Computed values

[r2SCAN on HSE06 geometries] alpha-quartz SiO₂, complex of gallium replacing silicon and a potassium interstitial defect, charge +1, spin 1/2, about C1 symmetry, nucleus: O with 2 Si at 1.60 to 1.63 Å, 2.52 Å from the atom with the most spin (remark: HSE06, which gave the structure, may spread the hole too far; in a test radical the isotropic part was over 25% off the all-electron value): isotropic hyperfine parameter a for ¹⁷O = -19.0 MHz, ¹⁷O anisotropic hfi parameter (A∥ − a)/2 = -15.3 MHz
[r2SCAN molecular dynamics] fluorinated monoclinic HfO2(-111), with 18.3 F per nm², one impact of a neutral 75 eV Ar atom, incident along the normal, on a line that passes 1.14 Å from F 1.0 Å above the top and 1.30 Å from Hf 0.5 Å below the top, slab at 0 K, depths below the host's highest atom, negative above it (remark: one trajectory, not a mean): projectile kinetic energy at 22.3 fs = 38.13 eV, projectile kinetic energy at 23.3 fs = 36.01 eV, projectile kinetic energy at 102.3 fs = 0.63 eV, projectile kinetic energy at 356.9 fs = 0.78 eV, projectile kinetic energy at 578.7 fs = 0.84 eV, projectile kinetic energy at 806.3 fs = 0.11 eV